DFT results

DFT-r2SCAN gives the orthorhombic Hg2SeTe(100) surface (space group Pmn21, #31) (thickness t = 4.5 Å) a VBM depth below vacuum of 5.38 eV.

DFT-r2SCAN gives the (100) surface of SrGeV2O8 (space group C2/m) (4.2 Å film) a VBM depth below vacuum of 6.64 eV.

N12-SX gives the (010) surface of CsBeBr3 (space group Cmc21) (21.4 Å film) (remark: doubtful: the cells may differ in a second way, such as a distortion that only some of them made, so their differences needn't come from the stated change) a VBM depth below vacuum of 7.04 eV.

DFT-PBEsol predicts that the tetragonal Al5PSb4(100) surface (space group I-4, #82) (thickness t = 19.0 Å) has a VBM depth below vacuum of 4.75 eV.

HISS predicts that a sheet of In2Ga2Se3Te (space group Pm) (2 layers) (remark: doubtful) has a VBM depth below vacuum of 6.06 eV.

HISS gives the orthorhombic GaAl2As3(100) surface (space group Pmn21, #31) (thickness t = 6.0 Å) a VBM depth below vacuum of 5.97 eV.

SOGGA predicts that the rhombohedral K3LaBr6(11-20) surface (space group R-3, #148) (thickness t = 8.2 Å) has a VBM depth below vacuum of 6.05 eV.

SOGGA gives a freestanding sheet of orthorhombic InPbClI2 (space group Cmcm, #63) (number of layers: 1) a VBM depth below vacuum of 5.41 eV.

optPBE-vdW predicts that the orthorhombic Sc2InAl2N5(010) surface (space group Imm2, #44) (thickness t = 8.8 Å) has a VBM depth below vacuum of 4.38 eV.

r2SCAN+D3(BJ)-ATM gives the monoclinic gallium niobate(001) surface (space group P2/c, #13) (thickness t = 9.9 Å) a VBM depth below vacuum of 7.23 eV.

DFT-HSE06 gives the monoclinic NaAsS2(100) surface (space group C2/c, #15) (thickness t = 13.2 Å) a VBM depth below vacuum of 5.46 eV.

DFT-PBEsol gives the orthorhombic La2WN4(001) surface (space group Fddd, #70) (thickness t = 9.8 Å) a VBM depth below vacuum of 4.99 eV.

DFT-PBEsol predicts that the (110) face of monoclinic potassium tetrafluoropalladate(II) (space group C2/m, #12) (thickness t = 10.0 Å) has a VBM depth below vacuum of 4.62 eV.

DFT-r2SCAN gives the trigonal KCaBiI6(11-20) surface (space group P312, #149) (thickness t = 11.8 Å) a VBM depth below vacuum of 6.40 eV.

HSE12 gives the (100) surface of SnTaO3 (space group C2) (7.7 Å film) a VBM depth below vacuum of 6.03 eV.

N12-SX predicts that the tetragonal CsLiCdTe2(100) surface (space group I-4m2, #119) (thickness t = 4.6 Å) has a VBM depth below vacuum of 4.89 eV.

sX-LDA predicts that Te at the S position (site 2 of 2) in a sheet of HfS2Br2 (1 out of 12) has a VBM depth below vacuum of 6.50 eV.

HISS gives the (101) face of low cristobalite (silica) (thickness t = 4.1 Å) a VBM depth below vacuum of 10.31 eV. As measured, SiO2 (amorphous) has an ionisation energy of 9.4 eV.

DFT (LDA) gives the orthorhombic Ca2MgSe3(100) surface (space group Immm, #71) (thickness t = 8.1 Å) a VBM depth below vacuum of 4.79 eV.

PBEsol+D3(BJ) gives a sheet of BaBi2F12 (space group P-1) (2 layers) a VBM depth below vacuum of 10.27 eV.

DFT-r2SCAN gives the rhombohedral La2ZnVO6(11-20) surface (space group R-3, #148) (thickness t = 5.6 Å) a VBM depth below vacuum of 3.82 eV.

HSEsol predicts that the hexagonal neptunium trichloride(0001) surface (space group P63/m, #176) (thickness t = 6.3 Å) has a VBM depth below vacuum of 5.68 eV.

DFT (LDA) predicts that a freestanding sheet of monoclinic Hf2PtSe4Te2 (space group Cm, #8) (number of layers: 1) (remark: doubtful) has a VBM depth below vacuum of 4.90 eV.

DFT-PBEsol predicts that a (100) film of AgAlO2 (about 11 Å thick, with Cu for the outermost Ag) has a VBM depth below vacuum of 4.73 eV.